crystal	symmetry	theory	computed direct gap E_g,dir [eV]
cubic LiBeSb	F-43m	PBEsol+D3(BJ)	2.235